Q: What does r2SCAN+rVV10 give for a Cl atom (bonded to Ti of the surface; accepting an H bond from N; one of 2 alike) of reacted Cl2 (split into 2 × Cl (on Ti)) on fully NH-covered TiN(111), with NH on the N sites that continue the bulk lattice (surface coverage 1.08 nm⁻²) (remark: an idealized termination; other products may be lower)?
A: The chlorine–titanium bond distance to the surface is 2.39 Å, the acceptor···H separation in the H bond accepted from N–H is 2.45 Å and the height relative to the topmost heavy atom of the surface before adsorption is 2.7 Å.

Task: estimate the r2SCAN on HSE06 geometries result for a Cuᵢ-Hf(Si) pair in alpha-quartz SiO₂ (charge +2, spin 1/2, about C1 symmetry, nucleus: O with 2 Si at 1.62 to 1.65 Å, 2.61 Å from the atom with the most spin) (remark: in a test radical the isotropic part was over 25% off the all-electron value).
Answer: ¹⁷O hyperfine coupling (Axx + Ayy + Azz)/3 -10.9 MHz and ¹⁷O anisotropic hfi parameter (A∥ − a)/2 -3.14 MHz

Q: What does optB88-vdW//rev-vdW-DF2 give for the reaction Cu(Me-amd)* → Cu(CH3NC(CH3)NCH2)* + H* on Al-terminated θ-CuAl2(001) precovered with 15.7 Al per nm² (1.46 nm² cell, Me-amd: N,N'-dimethylacetamidinate) (remark: the same calculation in rev-vdW-DF2 missed its lab check on clean surfaces' barriers; the surface itself rearranges; no saddle was found on the path)?
A: The maximum energy along the proposed reaction path, relative to the gas-phase reactant is -3.34 eV.

Q: What does rev-vdW-DF2 give for CoH(PF₃)₄(ads) → Co(PF₃)₄(ads) + H(ads) on the Co(0001) surface (remark: this method missed its lab check; it probably has a faster way to split)?
A: The forward activation barrier from the adsorbed reactant is 0.32 eV and the apparent activation energy relative to the gas-phase reactant is -0.24 eV.

Q: What does ωB97M-V/SMD//B3LYP-D4 give for Si-N cleavage by aqueous HF/H₃PO₄ in a Si(CH₃)₂(NH₂)-NHSiH₃ cluster representing SiCN (microsolvated by 3 additional H2O, c(preassociated etchant) = 1 mol/L, associative path) (remark: this method missed its lab check; in ωB97M-V/SMD it lies below a neighboring minimum, so is no barrier from that side)?
A: The G(TS2) − G(separated reactants) for H transfer at 25 °C is -23.9 kJ mol⁻¹.

Task: estimate the PBEsol result for polar orthorhombic (Pca21) HfO2 with Sc on 9.38% of the cation sites and V on 9.38% of the cation sites (stress-free, one quasi-random Hf26Sc3V3O64 cell, single domain, axis 1 the long one and 3 along the polarization as counted from fluorite) (remark: not checked against measurements; uncertain, as one strain is very soft; functionals disagree widely).
Answer: piezoelectric charge constant d33 -3.1 pm/V

Task: estimate the transition-state theory with Eckart tunneling on ωB97M-V//ωB97X-D3(BJ) result for gas-phase ligand exchange between Sn(C₂H₅)₂(CH₃)₂ and Zn(C₂H₅)₂ to form Sn(C₂H₅)₃(CH₃) and Zn(C₂H₅)(CH₃) (remark: not checked against measurements).
Answer: log10 of the ratio of reaction rate to collision rate at 100 °C in the high-pressure limit -25.8, log10 of the ratio of reaction rate to collision rate at 200 °C in the high-pressure limit -21.9, log10 of the ratio of reaction rate to collision rate at 300 °C in the high-pressure limit -19.4 and log10 of the ratio of reaction rate to collision rate at 400 °C in the high-pressure limit -17.5

Q: What does harmonic transition-state theory on optB88-vdW//rev-vdW-DF2 give for the reaction Co(CH2CHCH2)(CO)2* → Co(CO)2* + CH2CHCH2* on Co/Si-terminated CoSi2(110) (remark: the same calculation in rev-vdW-DF2 missed its lab check on barriers; the barrier may be too low, as DFT didn't follow the whole path)?
A: The 200 °C forward rate constant, log10(k/s⁻¹) is 7.2, the 300 °C forward rate constant, log10(k/s⁻¹) is 8.3, the 400 °C forward rate constant, log10(k/s⁻¹) is 9.2 and the log10 of the site-normalized backward rate constant in s⁻¹ at unit coverages, 300 °C is 5.9.

Task: estimate the r2SCAN result for the point defect Asᵢ in 4H-SiC (space group No. 186) (4H, q=0, 1 unpaired electron(s)).
Answer: minimum principal value of the onsite force-constant tensor Φii of the arsenic atom 24.8 eV/Å², on-site force constant of As along the intermediate principal axis 26.0 eV/Å² and largest eigenvalue of the on-site force-constant matrix of As 26.1 eV/Å²

Q: What does HSE06 give for Si on Al's site next to Zr on Al's site in alpha-Al2O3 (space group R-3c) (charge -1, spin 1/2, about C1 symmetry, nucleus: O with 2 Al at 1.73 to 1.74 Å and 1 Zr at 2.10 Å, 2.1 Å from the atom with the most spin) (remark: this charge is never the stable one)?
A: The ¹⁷O principal hyperfine coupling constant (smallest in magnitude) is 3.83 MHz, the ¹⁷O A-tensor eigenvalue of intermediate magnitude is 4.38 MHz, the oxygen-17 hyperfine interaction tensor eigenvalue farthest from zero is -11.8 MHz and the core contribution to the ¹⁷O Fermi contact term is 2.45 MHz.

Task: estimate the DD-PBE0 on HSE06 geometries result for Hf on Zr's site next to Ti on Zr's site in monoclinic ZrO2 (space group P21/c) (charge -2, spin 1, about C1 symmetry, nucleus: Zr with 7 O at 1.98 to 2.32 Å, 3.93 Å from the atom with the most spin) (remark: hardly checked against measurements for such a metal; the isotropic part lacks core polarization).
Answer: ⁹¹Zr anisotropic hyperfine coupling constant b (A∥ = a + 2b) 0.40 MHz

Task: estimate the transition-state theory with Eckart tunneling on PW6B95-D3(BJ)//ωB97X-D3(BJ) result for the gas-phase reaction Mo(N(CH3)2)4 + cyclo[OSiH2OSiH2] → Mo(OSiH2OSiH2N(CH3)2)(N(CH3)2)3 (second reactant: a molecular model of a siloxane ring of two Si; surface modeled: silica) (remark: not checked against measurements; part of the path wasn't followed, so the barrier may be higher; overstated, as the saddle lies below the reactants).
Answer: log10 k at 100 °C (high-pressure limit, k in cm³ molecule⁻¹ s⁻¹) -9.6, log10 k at 200 °C (high-pressure limit, k in cm³ molecule⁻¹ s⁻¹) -9.6, log10 k at 300 °C (high-pressure limit, k in cm³ molecule⁻¹ s⁻¹) -10.0 and log10 k at 400 °C (high-pressure limit, k in cm³ molecule⁻¹ s⁻¹) -10.7

Q: What does r2SCAN give for substitutional Cu on the Ga site at the P core of the Lomer edge dislocation in GaP (space group No. 216) (Burgers vector 1/2⟨110⟩, line along ⟨110⟩, glide plane (001), core structure: 5/7 ring, one defect per 15.4 Å of line) (remark: the crystal between the cell's cores is strongly sheared)?
A: The nearest-neighbor distance of Cu at the dislocation core, charge state -2 is 2.31 Å, the Löwdin Q(Cu), core site, charge state -2 is 0.74 e, the lowest-energy site to core center distance (q = -2) is 3.5 Å and the excess Voronoi volume of its most stable site in the clean dislocation core, for charge state -2 is 18.0 %.

Q: What does DD-PBE0 on HSE06 geometries give for a V(O)-Ge(Y) pair in cubic Y₂O₃ (space group No. 206) (charge 0, spin 1/2, on the Y site with 6 O at a mean 2.28 Å, about C1 symmetry, nucleus: Ge with 2 O at 1.92 Å, part of the defect and with the most spin) (remark: this charge is never the stable one)?
A: The e²qQ/h of ⁷³Ge is 33.7 MHz and the spin-up minus spin-down electron count in the atom's Voronoi cell is 0.390 electrons.

Task: estimate the HSE06 result for Sc on Hf's site next to Y on Hf's site in HfZrO4 (space group Pc) (polar orthorhombic phase, Hf and Zr in alternate (001) planes, charge -1, spin 1/2, about C1 symmetry, nucleus: Y with 7 O at 2.16 to 2.43 Å, part of the defect, 2.43 Å from the atom with the most spin) (remark: this charge is never the stable one; the isotropic part lacks core polarization).
Answer: ⁸⁹Y Fermi contact coupling a_iso -3.37 MHz and A_dip(⁸⁹Y) (A∥ = A_iso + 2A_dip) -1.96 MHz

Task: estimate the PBEsol+SOC + Landauer transport result for S at the Σ9 (114)[1-10] symmetric tilt grain boundary in fcc Ir (interstitial, 0.8 solute atoms per nm²) (remark: the same calculation in r2SCAN missed its lab check on pure metals' clean boundaries; a lower structure may exist; may not be converged).
Answer: change in specific resistance relative to the clean grain boundary 0.026 fΩ m², RA product 0.610 fΩ m², mean electron reflectivity 54.2 % and specific Landauer conductance (per unit area) 0.8893 ×10¹⁵ S/m²

Task: estimate the PBEsol ΔSCF on r2SCAN+rVV10 geometries result for an O atom (in C9H21O3Ti; bonded to C and Ti; one of 3 alike) of the adsorbed product of the step O-H* + Ti(OiPr)4 → O-Ti(OiPr)3* + iPrOH on Ge(100)-(2×1) with every dimer capped by one OH and one H, the OH groups aligned on one side of the row (surface coverage 0.78 nm⁻²) (remark: not checked against measurements; the product may have lower forms).
Answer: O 1s BE shift vs. O bound to C and Ti in TTIP vapor -0.52 eV

Q: What does DD-RSH-CAM give for the point defect Si(Se) in ordered GeSe₀.₂₅S₀.₇₅ (space group No. 2) (alloy with an ordered atomic arrangement) (remark: not converged with the cell's size; a charge may not be stable)?
A: The (0/−1) charge transition level above the VBM is 0.68 eV, the (0/−1) charge transition level below the CBM is 0.90 eV, the (−1/−2) charge transition level above the VBM is 0.68 eV and the (−1/−2) charge transition level below the CBM is 0.89 eV.

Task: estimate the rev-vdW-DF2 result for the reaction NiCp2* → Ni(cyclo[CCHCHCHCH])(Cp)* + H* on Ni/Si-terminated NiSi(111) precovered with 5.2 Cl per nm² (1.54 nm² cell) (remark: the layer rearranges into a higher form than its reference, and a lower one may exist; the search may have missed a lower arrangement of the layer).
Answer: C-H bond length in the transition state (breaking bond) 1.60 Å, imaginary frequency of the transition state (magnitude, rigid slab) 767 cm-1, Bader charge on the adsorbate in the transition state (net) -0.41 e and zero-point vibrational energy correction to the forward reaction barrier -0.19 eV

Q: What does CCSD(T)//ωB97X-D3(BJ) give for the gas-phase dissociative ionization e⁻ + Sb(NMe2)3 → Sb(NMe2)2⁺ + NMe2 + 2 e⁻ (remark: not checked against measurements)?
A: The Eth (thermochemical, 0 K) is 8.37 eV.

Q: What does r2SCAN on PBEsol geometries give for Al₂La (amorphous) (rapidly cooled from the liquid state) (remark: a learned potential made the glass)?
A: The approximate relative weight of Al states in the projected DOS at EF is 24 % and the approximate relative weight of La states in the projected DOS at EF is 76 %.

Task: estimate the PBEsol on r2SCAN geometries result for Fe diffusion by exchange with a vacancy in MoP (space group No. 187) (P-site substitutional–vacancy pair, vacancy also on the P site) (remark: not checked against measurements).
Answer: solute–vacancy binding energy (positive = attractive) 0.00 eV

Task: estimate the LAK on r2SCAN geometries result for a Zn atom (bonded to 4 O; 3.46 Å from the defect) at an O vacancy (charge +2; the missing O was bonded to 4 Zn; nearest metals Zn at 2.0 Å, Zn at 2.1 Å, Zn at 2.3 Å, Zn at 2.5 Å and Zn at 3.5 Å) in a-In-Zn-O (cation ratio In:Zn = 1:2) (remark: such values missed their lab check; a learned potential made the glass; includes a lasting rearrangement of the glass).
Answer: C_Q(⁶⁷Zn) -23.4 MHz

Task: estimate the r2SCAN result for a Ga atom (bonded to 4 O; 3.99 Å from the defect) at interstitial H (charge -1; as H on metal; nearest metals In at 1.8 Å, In at 2.0 Å, Ga at 3.1 Å, Ga at 3.5 Å and Ga at 3.7 Å) in a-In-Ga-O (cation ratio In:Ga = 1:1) (remark: not checked against measurements; a learned potential made the glass; usually not the lowest form at this charge; without the cell's charged background, about 0.2 eV higher per unit of positive charge; with the core hole its sign may differ).
Answer: initial-state Ga 1s core-level binding energy shift relative to the Ga average in the defect-free film 0.01 eV and initial-state chemical shift of the Ga 1s XPS binding energy from the same atom's defect-free value -0.01 eV